Calculations on CaLa₂Ni₆ [No. 191] with r2SCAN yield a shortest Ni–Ni bond length of 2.30 Å, a Ca–Ni nearest-neighbor distance of 3.07 Å and a La–Ni nearest-neighbor distance of 3.07 Å.
Calculations on triiron silicide (Fe₃Si) [No. 223] with r2SCAN yield a shortest Fe–Fe bond length of 2.26 Å and a Fe–Si nearest-neighbor distance of 2.53 Å.
Calculations on HKO₃Te [No. 2] with r2SCAN yield a H–O nearest-neighbor distance of 1.00 Å, a Te–O nearest-neighbor distance of 1.85 Å and a K–O nearest-neighbor distance of 2.67 Å.
With r2SCAN, we obtain for Ac6UO12 [R-3] a U–O nearest-neighbor distance of 2.11 Å and an Ac–O nearest-neighbor distance of 2.45 Å.
Calculations on iron rhodium (FeRh) [No. 166] with r2SCAN yield a Fe–Rh nearest-neighbor distance of 2.62 Å.
With r2SCAN, we obtain for CoCuPt₂ [No. 166] a Co–Pt nearest-neighbor distance of 2.63 Å and a Pt–Cu nearest-neighbor distance of 2.66 Å.
With r2SCAN+rVV10, we obtain for C₁₉H₁₆ClNO₃ [No. 4] a C–H nearest-neighbor distance of 1.08 Å, a C–O nearest-neighbor distance of 1.22 Å, an O–N nearest-neighbor distance of 1.23 Å, a shortest C–C bond length of 1.35 Å and a C–Cl nearest-neighbor distance of 1.74 Å.
Calculations on CaIn₆La [No. 123] with r2SCAN yield a Ca–In nearest-neighbor distance of 3.30 Å, a shortest In–In bond length of 3.30 Å and a La–In nearest-neighbor distance of 3.35 Å.